Computed values

We ran phonons at Γ and the response to a field (r2SCAN+rVV10) on monoclinic CuTeSeI (P21/c) (temperature: 600, bands: hse06, carriers: holes, doping: 19) and found that its total (electronic + ionic) dielectric constant passed to AMSET is 12.9 and its effective polar phonon frequency in energy units is 10 meV.

When orthorhombic TaMgBaN3 (Cmcm) is calculated with r2SCAN, the electronic part of the relative permittivity at the r²SCAN level is 6.45.